* GaVO3 [P21/m, monoclinic]: r²SCAN+U hole effective mass along b 3.9 m_e, a-axis hole mass m_h,a 6.4 m_e
* NaYbMo2O8 [I-4]: r2SCAN effective hole mass parallel to the ab plane 2.5 m_e, hole mass parallel to the c-axis 13 m_e
* C14H17ClN2 [P-1, triclinic]: r²SCAN+rVV10 hole effective mass at 3° from the a axis 5.5 m_e, effective hole mass along a direction 4 degrees from the crystallographic b axis 8.2 m_e
* Ca3Si8P14 [P21/c, monoclinic]: r2SCAN hole effective mass along b 0.32 m_e, hole mass parallel to the c-axis 0.36 m_e, m_h* normal to the bc plane 9.3 m_e